Compound	System	Theory	Density [g/cc]	Average nearest-neighbor distance [Å]	Shortest S–neighbor distance in the first coordination shell [Å]	Longest S bond length in the first coordination shell [Å]	Mean transverse strain ε_trans [%]	lab value
cubic ZnS	uniaxial [001] strain of +2%	DFT (r2SCAN)	4.114	2.338	2.338	2.338	-0.733	unstrained ZnS (sphalerite, F-43m): density 4.079 g/cm³